formula; system; theory; remark; result
a-HfO2 (6.7 OH/nm²); "reaction [C4H9S]* + HfCpCl3 → Cl* + [C4H9S]Hf(C5H5)Cl2 (HfCpCl3 = trichloro(cyclopentadienyl)hafnium) at a full inhibitor layer of butanethiol (bound by BuSH + OH* → C4H9S* + H2O; 3.3 per nm²), less one molecule per cell,, 1.19 nm² cell"; optB88-vdW//r2SCAN+rVV10; "not checked against measurements; one patch of a glass that a learned potential made"; reaction energy (from the separated reactants to the separated products) 0.73 eV
clean TiN(100) surface; "reaction [C3H7Cl2Si]* + MoCl5 → Cl* + [C3H7Cl2Si]MoCl4* at a full inhibitor layer of trichloro(propyl)silane (bound by Si(nPr)Cl3 → SiC3H7Cl2* + Cl*; 1.7 per nm²), 1.78 nm² cell"; rev-vdW-DF2//r2SCAN+rVV10; "not checked against measurements; in the adsorbed product the ligand only bridges to the surface"; reaction energy (from the separated reactants to the adsorbed products) -2.31 eV
a-SiO2 (4.1 OH/nm²); "reaction O-[C3H9Si]* + Mn(iPr-amd)2 → O-Mn(iPr-amd)* + [C3H9Si]iPr-amd (Mn(iPr-amd)2 = bis(N,N'-diisopropylacetamidinato)manganese) at a full inhibitor layer of (dimethylamino)trimethylsilane (bound by SiMe3(NMe2) + H* → SiC3H9* + C2H7N; 2.8 per nm²), 1.45 nm² cell"; r2SCAN+rVV10; "not checked against measurements; one patch of a glass that a learned potential made; the slab has a lower form"; "reaction energy (from the separated reactants to the adsorbed products) 1.20 eV; reaction energy (from the separated reactants to the separated products) 0.66 eV"
clean Ru(0001); "reaction Ru(tmm)(CO)3 → Ru(tmm)(CO)3* (between the inhibitors; Ru(tmm)(CO)3 = tricarbonyl(trimethylenemethane)ruthenium) at a full inhibitor layer of (tert-butyl)(dimethylamino)dimethylsilane (bound by SiMe2(tBu)(NMe2) → SiC8H20N* + ½ H2; 1.9 per nm²), 1.57 nm² cell"; rev-vdW-DF2//r2SCAN+rVV10; "not checked against measurements; the inhibitors move aside, over an unknown barrier"; reaction energy (from the separated reactants to the adsorbed products) -1.21 eV